Calculations on Mg8Se5S3 [I4/mmm, #139] with PBEsol yield a density of 3.715 g/cm³, a mean distance to the nearest neighbour of 2.661 Å, a lattice constant a of 7.569 Å, a lattice constant c of 10.70 Å, a mean distance from S to its 6 nearest neighbours of 2.664 Å and a mean distance from Se to its 6 nearest neighbours of 2.683 Å.

Calculations on Ti3O [R-3c, #167] with MACE-MPA-0 (machine-learned potential) yield a lowest optical phonon at the zone centre (negative if imaginary) of 96.69 cm⁻¹.